Calculated properties

- zinc germanium arsenide (ZnGeAs₂) in R3m, #160, (11-20) face, 6.0 Å thick film: PBE workfunction 5.09 eV
- Ti₅Nb in P6/mmm, #191: r²SCAN lattice parameter along the a axis 4.614 Å, cell parameter along the c axis 5.617 Å